| crystal | system | theory | remark | Ga 2p chemical shift in binding energy, referenced to the average of all Ga sites in the defect-free film [eV] |
|---|---|---|---|---|
| amorphous Ga-Zn oxide (Ga:Zn = 5:1) | Ga atom (with a share of the trapped electrons; neighbours O at 1.87, 1.87 and 1.94 Å; nearest metal Ga at 2.39 Å; 1.63 Å from the defect) at an O vacancy with one H 2.2 Å away (charge -1; as H on metal; the missing O was bonded to 2 Ga and 1 Zn; the metals nearest to the vacant site are Ga at 1.6 Å, Ga at 1.7 Å, Zn at 2.4 Å, Ga at 3.0 Å and Ga at 3.1 Å) | r²SCAN ΔSCF | not checked against measurements; a learned potential made the glass; metals trap two of the electrons; without the cell's charged background, about 0.2 eV higher per unit of positive charge | -0.29 |